First-principles data

An In atom (bonded to 6 O; 3.48 Å from the defect) at interstitial H (charge +1; as a hydroxyl; nearest metals Zn at 2.6 Å, Ga at 2.7 Å, In at 2.7 Å, Zn at 2.7 Å and Zn at 2.8 Å) in amorphous InGaZnO4 cooled from the melt at 270 K/ps was studied in LAK on r2SCAN geometries (remark: such values missed their lab check, which had only other elements; a learned potential made the glass), where its ¹¹⁵In NQCC (C_Q) equals 152 MHz.